DFT results

## (100) tetragonal cesium strontium chloride surface, 11.6 Å slab
MS1 results
valence band maximum below the vacuum level: 6.98 eV

## (11-20) InAl3P2Sb2 surface [R3m], 8.4 Å slab
PET-MAD-S 1.6 (machine-learned potential) results
surface energy σ: 0.62 J/m^2

## TaTi2WMo2 [P4/mmm]
vdW-DF3-opt1 results
theoretical Eg: 0.00 eV

## Zr3V2C5 [C2/m], neutral C vacancy (Vac_C) (next to 1 V and 5 Zr), relative to the pure elements, supercell of 30 atoms
r2SCAN meta-GGA results
formation energy E_f: 0.51 eV

## CsAuZnTe2 [C2/m]
r2SCAN meta-GGA results
lattice parameter along the a axis: 6.705 Å
cell parameter along the b axis: 14.57 Å
unit cell dimension c: 7.192 Å

## gamma′-TiCo3, Pd substitutional on Co (Pd_Co), 1 out of 24
DFT (PBEsol) results
remark: doubtful
density of states N(E) averaged over approximately EF ± 0.4 eV: 1.172 states/eV per atom
spin polarisation near the Fermi level: -47.33 %
net spin magnetic moment per cell: 19.56 μB
largest single-site spin moment (m_max): 1.063 μB

## ZrCu2Sn [P63/mmc], neutral antisite Cu on the Sn sublattice (Cu_Sn), supercell of 32 atoms
r2SCAN meta-GGA results
average displacement of first-nearest-neighbor atoms away from the defect site: -0.146 Å
max. displacement of host atoms: 0.151 Å

## HfIrRhSn [I-4m2], neutral Sn vacancy, 32-atom cell, from the pure elements
HSE06 hybrid DFT results
remark: doubtful: it includes the strain energy of another functional's geometry
formation energy E_f: 2.22 eV

## LuMnRuSi2 [I-4m2]
r2SCAN meta-GGA results
lattice parameter along the a axis: 3.933 Å
unit cell dimension c: 10.20 Å
ρ_calc: 8.148 g/cc
average nearest-neighbor distance: 2.516 Å
mean interatomic distance between lutetium and its 16 nearest neighbouring atoms: 3.124 Å

## Zn8N4HF3 [C222]
DFT-LDA results
remark: doubtful: it includes the strain energy of another functional's geometry
E_f: -0.70 eV/atom

## Ga2PSb [I-42d], As substitutional on P (As_P), 1 out of 10
RS-DDH results
theoretical largest energy gap near the Fermi level: 1.263 eV
theoretical HOMO-LUMO gap: 1.263 eV

## La2Pd4GeAs3 [C222], Si substitutional on As (Si_As) (5-fold site), 1 out of 9
rev-vdW-DF2 results
density of states N(E) averaged over approximately EF ± 0.4 eV: 0.429 states/eV per atom